* V3Mn3Sn2 (space group Amm2), -1.6% biaxial strain in the (001) plane: DFT (PBEsol) magnetic moment per atom 0.3 μB per atom
* ScTaGa<sub>2</sub>As<sub>2</sub> (space group F222, orthorhombic): DFT-LDA density of states within about 0.2 eV of the Fermi energy 0.388 states/eV per atom
* BaSrRu2O6 (space group Imm2), +0.5% biaxial strain in the (001) plane: SevenNet-0 (machine-learned potential) strain energy 0.431 meV per atom, average in-plane stress (tensile positive) 1.040 GPa
* TaNbC2 (space group P-6): PET-OMAD-S (machine-learned potential) shear modulus (VRH average) 121.2 GPa, VRH-averaged elastic modulus E 315.8 GPa, C11 397.5 GPa, C12 216.0 GPa, C13 148.0 GPa, C33 590.1 GPa